Simulation summary

* BrI5MgSn, freestanding sheet: DFT (LDA) (remark: doubtful: it includes the strain energy of another functional's geometry) E_mix (reference: MgSnBr6 and MgSnI6 sheets of the same type) 1.757 meV atom⁻¹